formula; space group; system; functional; remark; result
CuCo2Al3; No. 139; +4.5% shear strain between [100] and [001]; PBEsol; -; "near-Fermi-level density of states (DOS, window half-width ≈ 0.4 eV) 0.507 states/eV per atom; strain-induced change in total energy 10.08 meV/atom; stress in shear 6.081 GPa"
TiCu2Al; No. 123; P4/mmm order with 33% unlike pairs; r2SCAN; -; "near-Fermi-level density of states (DOS, window half-width ≈ 0.4 eV) 0.518 states/eV per atom; electron spin polarization in an energy window around EF 13.55 %; largest local magnetic moment (spin contribution) 0.655 Bohr magnetons; ΔE relative to the Fm-3m configuration 107.0 meV/atom"
Pd5Bi; Cmme; +0.75% uniaxial strain along [100]; r2SCAN; -; "near-Fermi-level density of states (DOS, window half-width ≈ 0.4 eV) 0.694 states/eV per atom; strain-induced change in total energy 0.317 meV/atom; axial stress under uniaxial loading (tensile positive) 0.785 GPa"
Mn3Fe3Pd2Ni4; P2/m; -; OFR2; -; "near-Fermi-level density of states (DOS, window half-width ≈ 0.4 eV) 0.683 states/eV per atom; electron spin polarization in an energy window around EF -36.97 %; largest local magnetic moment (spin contribution) 3.574 Bohr magnetons"
Mn2Ru5RhGa4; Cm; -; HSE06; not the ground state; "near-Fermi-level density of states (DOS, window half-width ≈ 0.4 eV) 0.353 states/eV per atom; electron spin polarization in an energy window around EF 32.70 %; largest local magnetic moment (spin contribution) 3.817 Bohr magnetons"
Co2Ag2CuNi; No. 12; -; PBEsol; -; "near-Fermi-level density of states (DOS, window half-width ≈ 0.4 eV) 1.030 states/eV per atom; electron spin polarization in an energy window around EF -65.74 %; largest local magnetic moment (spin contribution) 1.783 Bohr magnetons"
Fe3Ga2Si4; No. 63; -; r2SCAN+rVV10; -; near-Fermi-level density of states (DOS, window half-width ≈ 0.4 eV) 0.311 states/eV per atom
Ta4VW; No. 47; -; GAM; -; near-Fermi-level density of states (DOS, window half-width ≈ 0.4 eV) 1.238 states/eV per atom
Sc7V2Te2; No. 44; -; optPBE-vdW; -; "near-Fermi-level density of states (DOS, window half-width ≈ 0.4 eV) 1.137 states/eV per atom; electron spin polarization in an energy window around EF -16.72 %; largest local magnetic moment (spin contribution) 1.735 Bohr magnetons"
Y2Zn17; No. 166; -; LDA; -; near-Fermi-level density of states (DOS, window half-width ≈ 0.4 eV) 0.241 states/eV per atom
Ba4Zn6TlInSn8; No. 121; -; HSE06; doubtful; near-Fermi-level density of states (DOS, window half-width ≈ 0.4 eV) 0.195 states/eV per atom
FeMoSe4; No. 13; -; r2SCAN; -; near-Fermi-level density of states (DOS, window half-width ≈ 0.4 eV) 0.510 states/eV per atom
WSn2; No. 70; on the lattice of CrSn2; SG4; -; near-Fermi-level density of states (DOS, window half-width ≈ 0.4 eV) 0.405 states/eV per atom
Mn3GaVSe8; No. 160; +0.5% biaxial strain in the (0001) plane; r2SCAN-L; doubtful; "near-Fermi-level density of states (DOS, window half-width ≈ 0.4 eV) 0.343 states/eV per atom; electron spin polarization in an energy window around EF 29.27 %; largest local magnetic moment (spin contribution) 2.829 Bohr magnetons"
In5AlP3Sb3; No. 38; +2.4% uniaxial strain along [010]; AM05; -; near-Fermi-level density of states (DOS, window half-width ≈ 0.4 eV) 0.390 states/eV per atom
BaNbP2O8; No. 164; +2.25% shear strain between [0001] and [1-100]; TM; doubtful: a missing or small moment may come from starting with too little spin, or none; near-Fermi-level density of states (DOS, window half-width ≈ 0.4 eV) 0.380 states/eV per atom
NbMo2Pt2Si6; No. 8; -; r2SCAN; -; near-Fermi-level density of states (DOS, window half-width ≈ 0.4 eV) 0.467 states/eV per atom
Co4IrPtNi2Al8; No. 42; -; LDA; -; "near-Fermi-level density of states (DOS, window half-width ≈ 0.4 eV) 0.581 states/eV per atom; largest local magnetic moment (spin contribution) 0.001 Bohr magnetons"
Ni3PdPt4Pb4; No. 107; +3% biaxial strain in the (100) plane; BLYP; -; near-Fermi-level density of states (DOS, window half-width ≈ 0.4 eV) 0.813 states/eV per atom
La2NiSb; Pnma; +2% uniaxial strain along [001]; optB86b-vdW; -; near-Fermi-level density of states (DOS, window half-width ≈ 0.4 eV) 0.837 states/eV per atom
BaSr3La2O6; No. 5; -; vdW-DF-cx; -; near-Fermi-level density of states (DOS, window half-width ≈ 0.4 eV) 0.250 states/eV per atom
W7Co6; No. 166; -; r2SCAN; -; near-Fermi-level density of states (DOS, window half-width ≈ 0.4 eV) 0.812 states/eV per atom
HfZrPt12In2; No. 139; -; LDA; -; near-Fermi-level density of states (DOS, window half-width ≈ 0.4 eV) 0.491 states/eV per atom
RhCo2Ni9; No. 123; -; v2-sregTM; -; "near-Fermi-level density of states (DOS, window half-width ≈ 0.4 eV) 1.243 states/eV per atom; electron spin polarization in an energy window around EF -66.41 %; largest local magnetic moment (spin contribution) 1.830 Bohr magnetons"
SnPt4S7Se3; No. 156; -; GFN1-xTB (tight binding); doubtful: it relaxed to a cell whose proportions differ from the given one's by over 8%; near-Fermi-level density of states (DOS, window half-width ≈ 0.4 eV) 0.372 states/eV per atom
HfZrGa2; C2; -4.5% biaxial strain in the (100) plane; LDA; -; near-Fermi-level density of states (DOS, window half-width ≈ 0.4 eV) 0.630 states/eV per atom
NaHg; No. 63; at 4 GPa; optB88-vdW; -; near-Fermi-level density of states (DOS, window half-width ≈ 0.4 eV) 0.367 states/eV per atom
Al6N3As2Sb; No. 8; -; SOGGA; doubtful; near-Fermi-level density of states (DOS, window half-width ≈ 0.4 eV) 0.127 states/eV per atom
Sn8SiC7; P3m1; at 2 GPa; LDA; -; near-Fermi-level density of states (DOS, window half-width ≈ 0.4 eV) 0.268 states/eV per atom
HfTiIr4Zn2; No. 119; +0.8% biaxial strain in the (001) plane; PBEsol; -; "near-Fermi-level density of states (DOS, window half-width ≈ 0.4 eV) 0.402 states/eV per atom; strain-induced change in total energy 0.685 meV/atom; average in-plane normal stress (+ tensile, − compressive) 0.443 GPa"
In2BN2Sb; No. 156; -; rev-vdW-DF2; -; near-Fermi-level density of states (DOS, window half-width ≈ 0.4 eV) 0.139 states/eV per atom
V4Pd4AgAu3; C2; -; WC; -; "near-Fermi-level density of states (DOS, window half-width ≈ 0.4 eV) 0.820 states/eV per atom; largest local magnetic moment (spin contribution) 0.003 Bohr magnetons"